Simulation summary

r2SCAN meta-GGA run on hexagonal MnNiGe (P63/mmc), (10-10) surface, ending in half a plane of Mn over NiGe finished: E_surf = 1.77 J/m2
r2SCAN meta-GGA run on monoclinic Ti2V2C3(31-1) surface (C2/m, monoclinic), outermost layer V, subsurface Ti2C3 finished: E_surf = 2.13 J/m2
r2SCAN meta-GGA run on CaAgAs (P-62m), (10-10) surface, ending in half a plane of CaAgAs over Ag finished: E_surf = 0.96 J/m2
r2SCAN meta-GGA run on rhombohedral Sr7Nb6O21(0001) surface (R-3, rhombohedral), outermost layer Sr, subsurface 3 O finished: E_surf = 0.78 J/m2
r2SCAN meta-GGA run on tetragonal IrIn3(111) surface (P42/mnm, tetragonal), outermost layer half a layer of In, subsurface In finished: E_surf = 0.77 J/m2
r2SCAN meta-GGA run on cubic LiRhIn2(110) surface (Fm-3m, cubic), outermost layer LiRhIn2, subsurface LiRhIn2 finished: E_surf = 0.95 J/m2
r2SCAN meta-GGA run on LaCuMgS3 (P21/m), (100) surface, ending in S over Mg finished: E_surf = 0.58 J/m2
r2SCAN meta-GGA run on orthorhombic Sc3Se4(110) surface (Cmmm, orthorhombic), outermost layer half a layer of Sc, subsurface 2 Se finished: E_surf = 0.78 J/m2
r2SCAN meta-GGA run on rhombohedral LiNO3(10-11) surface (R-3c, rhombohedral), outermost layer half a layer of LiO2, subsurface NO finished: E_surf = 0.41 J/m2
r2SCAN+U run on monoclinic BaMnB2O5(001) surface (P21/c, monoclinic), outermost layer Mn, subsurface O finished: E_surf = 0.71 J/m2
r2SCAN meta-GGA run on orthorhombic DyPd2Ga(001) surface (Pnma, orthorhombic), outermost layer DyGa, subsurface 2 Pd finished: E_surf = 1.42 J/m2
r2SCAN meta-GGA run on orthorhombic NbCrP(001) surface (Pnma, orthorhombic), outermost layer Nb, subsurface P finished: E_surf = 2.60 J/m2
r2SCAN meta-GGA run on orthorhombic Ca3Zn(100) surface (Cmcm, orthorhombic), outermost layer Ca3Zn, subsurface Ca3Zn finished: E_surf = 0.61 J/m2
r2SCAN meta-GGA run on hexagonal Pt2Sn3(10-10) surface (P63/mmc, hexagonal), outermost layer half a layer of Sn, subsurface PtSn finished: E_surf = 0.79 J/m2
r2SCAN meta-GGA run on hexagonal SmCuSn(10-10) surface (P63mc, hexagonal), outermost layer CuSn, subsurface 2 Sm finished: E_surf = 1.52 J/m2
r2SCAN meta-GGA run on triclinic WMoO4(001) surface (P-1, triclinic), outermost layer O, subsurface O and Mo finished: E_surf = 1.87 J/m2